| Formula | Symmetry | Case | Method | Average Ir 4f7/2 binding energy (core-hole method) [eV] | ΔE$_B$ of Ir 4f7/2 (max − min over sites) [eV] |
|---|---|---|---|---|---|
| hexagonal Sn$_3$Ir$_2$RuAc$_3$ | No. 189 | element: Ir | r2SCAN, with a core hole | 59.20 | 0.00 |